tetragonal stannous oxide, carbon interstitial migration, q = -2
functional: CCSD(T) embedded in RPA+
remark: In r2SCAN a form with the displaced host atom further from the guest, or the host further rearranged, lies up to 0.8 eV below the lowest compact form; The program warned of gap_may_close; this method missed its lab check
migration barrier in the (0 0 1) plane: 1.44 eV